compound & space group & system & theory & result \\
\hline
Cu2Au & P-3m1, trigonal & (11-20) face, t_film = 5.6 Å & GGA-PBE & E_surf 1.11 J/m^2 \\
AlGaInP3 & P3m1, trigonal & (11-20) face, t_film = 4.0 Å & PBE+D3 & E_vac − E_VBM 5.70 eV \\